First-principles data

[TASK] SbSeCl (R-3m, rhombohedral): mean electron mass = 0.32 electron masses
[PBEsol] Na3Cu3P2Se8 (P1, triclinic): mean electron mass = 0.18 electron masses
[HISS] Hf2S3Se (P21/m) (remark: doubtful): mean electron mass = 0.56 electron masses
[r2SCAN] BaCa2MgSi2O8 (P-3): mean electron mass = 0.43 electron masses
[MS-B86bl] BiAsTe3 (P21/m, monoclinic): mean electron mass = 0.17 electron masses
[WC] Rb2PdO2 (Cmc21, orthorhombic): mean electron mass = 2.40 electron masses
[vdW-DF2] KSnFBr2 (P21/m, monoclinic): mean electron mass = 0.55 electron masses
[HSE06+D3] SnS2 (R-3m, rhombohedral), 2D sheet, layer number N = 1: mean electron mass = 0.36 electron masses
[optPBE-vdW] InAlS3 (C2/m, monoclinic): mean electron mass = 0.27 electron masses
[MS1] NaCN4H3O (Pmma, orthorhombic): mean electron mass = 2.26 electron masses
[r2SCAN] SrCa3Zr4O12 (P-42m, tetragonal): mean electron mass = 0.83 electron masses
[HSE12s] KCdBiCl6 (P312, trigonal): mean electron mass = 1.06 electron masses
[PBEsol] Cd3ZnS3Se (Cm): mean electron mass = 0.11 electron masses
[LDA] Sn2O3 (C2/m, monoclinic), 2D sheet, layer number N = 1: mean electron mass = 0.78 electron masses
[MS2] ZrS2 (R-3m, rhombohedral), 2D sheet, number of layers: 3: mean electron mass = 0.52 electron masses
[r2SCAN] NiTaO4 (I41md, tetragonal): mean electron mass = 3.34 electron masses
[r2SCAN] CsCaI3 (R-3c, rhombohedral): mean electron mass = 0.70 electron masses
[HISS] Rb3NbS2Te2 (Fmm2, orthorhombic): mean electron mass = 1.00 electron masses
[r2SCAN] Mg2CdHg2Te5 (C222, orthorhombic): mean electron mass = 0.10 electron masses
[HSE06+D3(BJ)] Mo5S3Se7 (Cm, monoclinic) (remark: doubtful): mean electron mass = 0.59 electron masses
[r2SCAN] PbVAsO6 (P312, trigonal) (remark: doubtful): mean electron mass = 1.39 electron masses
[HSE06+D3] Ga2SnI6 (R3), sheet, 1 layer (remark: doubtful): mean electron mass = 0.69 electron masses
[r2SCAN] GaGeO3 (P-31m, trigonal): mean electron mass = 0.29 electron masses
[rev-vdW-DF2] Sn2PtSe6 (R-3, rhombohedral), 2D sheet, number of layers: 2 (remark: doubtful: two programs disagree under rev-vdW-DF2): mean electron mass = 1.03 electron masses